{"formula": "Cu3Rh", "sg": "Pm-3m", "xc": "PBEsol", "mixing energy relative to Rh and Cu in the Fm-3m structure [meV per atom]": 57.99, "Poisson's ratio (Voigt–Reuss–Hill average)": 0.381, "longitudinal sound velocity v_l (polycrystalline) [km/s]": 5.051, "S-wave velocity of the polycrystalline material [km/s]": 2.215, "θ_D from the mean sound velocity [K]": 325.3}
{"formula": "orthorhombic diantimony triselenide", "sg": "Pnma, #62", "case": "arsenic substitutional on selenium (3-fold site), 4.17% As-doped", "experiment": "undoped Sb2Se3 (orthorhombic, Pnma): band gap = 1.2 eV", "xc": "r2SCAN+D4", "calculated largest gap near E_F [eV]": 0.882, "calculated electronic gap between occupied and empty levels [eV]": 0.000}
{"formula": "AlB2-type CrB2", "sg": "P6/mmm", "case": "(11-20) surface, 7.4 Å film", "xc": "r2SCAN", "net magnetic moment μ [μB/atom]": 0.39}
{"formula": "Ga3BP4", "sg": "P-43m, #215", "xc": "PBE", "ρ [g/cc]": 3.901, "nearest-neighbor distance averaged over all atoms [Å]": 2.176, "lattice parameter a [Å]": 5.270, "average bond length from Ga to its 4 closest atoms [Å]": 2.364, "average bond length from B to its 4 closest atoms [Å]": 2.063}
{"formula": "Ga2AlAs3", "sg": "Cm, #8", "case": "sulfur substitutional on arsenic (site 5 of 6), 8.33% S-doped", "xc": "r2SCAN+D3(BJ)", "remark": "doubtful", "total spin magnetic moment of the cell [μ_B]": 0.000, "max. atomic spin moment m_s [μ_B]": 0.000}
{"formula": "C49 zirconium disilicide", "case": "(001) surface plane, 3.7 Å slab", "xc": "LDA", "near-Fermi-level density of states (DOS, window half-width ≈ 0.2 eV) [states/eV per atom]": 0.577}
{"formula": "tungstia", "sg": "Cmcm, #63", "experiment": "WO3 (phase not stated): Debye temperature = 380 K (1 to 55 K, calorimetric, heat capacity)", "xc": "PBE+U", "G_H [GPa]": 64.51, "VRH-averaged elastic modulus E [GPa]": 169.0, "Poisson's ratio (Voigt–Reuss–Hill average)": 0.310, "longitudinal sound velocity v_l (polycrystalline) [km/s]": 5.914, "S-wave velocity of the polycrystalline material [km/s]": 3.104, "θ_D from the mean sound velocity [K]": 425.1}
{"formula": "CuBiOTe", "sg": "P4/nmm, #129", "case": "neutral oxygen vacancy, simulation box of 32 atoms", "xc": "PBE", "remark": "doubtful: the average over energy may be far from the value at the Fermi level itself, and can even change the other way", "near-Fermi-level density of states (DOS, window half-width ≈ 0.4 eV) [states/eV per atom]": 0.165}